DFT results

compound	case	method	remark	adsorption energy, defined as E(adsorbate/surface) − E(surface) − E(free adsorbate) [eV]
benzotriazole adsorbed on Si(100)-(2×1), with one H on each dimer atom	coverage 0.85 per nm², intact	HSE06-D3//r2SCAN+rVV10	not checked against measurements	-0.51